DFT results

DD-RSH-CAM gives N on Se's site in MgZn3Se4 [P-43m] (an ordered alloy) a distance from the N atom to its nearest neighbour, Se (charge +2) of 1.82 Å, a displacement of the N atom from the lattice site (charge +2) of 1.23 Å, a distance from the N atom to its nearest neighbour, Se (charge +1) of 1.97 Å, a displacement of the N atom from the lattice site (charge +1) of 1.16 Å, a distance from the N atom to its nearest neighbour, Zn (charge 0) of 1.95 Å and a displacement of the N atom from the lattice site (charge 0) of 0.54 Å.